Simulation summary

Crystal & Symmetry & Method & Result \\
\hline
intermetallic Hf₆CoRu₅ & Immm & r2SCAN & DOS at the Fermi level (SOC included) 0.35 per eV per atom; E_coh with spin-orbit coupling 6.72 eV per atom \\
Ca2Pd2Pt2As3 & I-4m2 & r2SCAN & DOS at the Fermi level (SOC included) 0.36 per eV per atom \\
ZrTa2P & Cmcm & r2SCAN & DOS at the Fermi level (SOC included) 0.42 per eV per atom; E_coh with spin-orbit coupling 6.82 eV per atom \\
Cu5Au6Ga & Immm & r2SCAN & DOS at the Fermi level (SOC included) 0.30 per eV per atom \\